{"compound": "Ba3As2O8", "space_group": "R-3m", "method": "r2SCAN", "unit-cell parameter a [Å]": 5.789, "cell parameter along the c axis [Å]": 21.29, "experiment": "a = 5.774, c = 21.204 Å (trigonal)"}